Calculated properties

Crystal  Case  Method  Remark  Harmonic wavenumber of the lowest mode in the band [cm⁻¹]  Upper end of the band's harmonic frequency range [cm⁻¹]
(101) surface of α-cristobalite SiO₂ with 4.9 Q³ silanols/nm²  band of the C-C stretch of CH bonded to two C and Zr (mixed with the bend of CH bonded to two C and Zr; the higher in wavenumber of 2 such; 2 modes per cell) at the reacting site after the step O-SiMe3* + ZrCp(NMe2)3 → O-Zr(C5H5)(NMe2)2* + SiMe3(NMe2) (earlier: SiMe3(NMe2) binds at O-H and loses NMe2 as HNMe2), 1.6 nm² cell  r2SCAN+rVV10  such values missed their lab check in r2SCAN+rVV10; the product may have lower forms  1390  1395